Calculated properties

w-aluminium nitride, Ca–Ca defect pair (CaAl–CaAl), charge -1, spin 1/2, about Cs symmetry, nucleus: Al with 4 N at 1.84 to 1.89 Å, 1.84 Å from the atom with the most spin, mean of 2 alike
functional: HSE
remark: the isotropic part lacks core polarization
smallest-magnitude principal value of the ²⁷Al hyperfine tensor: -27.0 MHz
aluminum-27 A-tensor principal value ranked second by magnitude: -29.5 MHz
principal ²⁷Al hyperfine coupling of largest magnitude: -30.3 MHz